Calculated properties

GaZn₂NO₂(100) surface (space group Cmc2₁), 4.8 Å film by HSE06 → electron affinity (EA) 3.09 eV
Zn₂MgSr₅ (space group Fmmm), neutral Mg on the Zn site, 32-atom cell, from the pure elements by HSE06 (remark: doubtful: it includes the strain energy of another functional's geometry) → formation energy E_f 0.39 eV
PtTi₆Ge₂ (space group P6̄2m), neutral Ge vacancy, 27-atom cell by BEEF-vdW → average DOS within approximately ±0.4 eV of the Fermi level 1.172 states/eV per atom
SnPd₅(110) surface (space group Cmme), 9.1 Å film by PBEsol → specific surface energy 1.47 J/m²
Ga₆Mn₅(010) surface (space group Immm), 9.2 Å film by SevenNet-l3i5 (machine-learned potential) → specific surface energy 1.37 J/m²
Sn₄NiPd₂ (space group R3̄m) by PBEsol → mean atomic volume 19.9 Å³/atom
Ag₂Au₄Ca (space group I4/mmm) by PBEsol → average DOS within approximately ±0.4 eV of the Fermi level 0.338 states/eV per atom
WNb₂Si₂ (space group P4/mbm) by HSE06 → E_form -0.58 eV per atom
VOF₃ (space group P2₁/c), freestanding sheet, 1 layer by r²SCAN+D3(BJ) → electron affinity (EA) 6.37 eV
Ag₄NaCl₅ (space group I4/mmm) by vdW-DF-cx → hole conductivity effective mass (directional harmonic mean) 0.798 m_0
ZnPt₄Fe(110) surface (space group P4/mmm), 3.9 Å film by r2SCAN → net magnetization 0.70 μ_B/atom
AlCr₄W (space group F4̄3m), neutral He interstitial, 24-atom cell by PBEsol → average DOS within approximately ±0.4 eV of the Fermi level 0.712 states/eV per atom
Pd₈Pt₄ZrHf₃ (space group I4/mmm) by r2SCAN → E_form -0.99 eV per atom
NiAuCu2Zn4 (space group R-3m), neutral Au-on-Ni antisite, 32-atom cell by r²SCAN+rVV10 → average DOS within approximately ±0.4 eV of the Fermi level 0.263 states/eV per atom
RhRuZr₄ (space group P4/mmm) by PET-OMAD-S (machine-learned potential) (remark: without LO-TO splitting) → highest optical phonon frequency at Γ 234 cm-1
β-GaSe, Bi atom occupying a Se lattice site, 1 in 16 by TM (remark: doubtful) → total spin moment m_s of the cell 0.385 Bohr magnetons, highest spin magnetic moment among all atomic sites 0.097 Bohr magnetons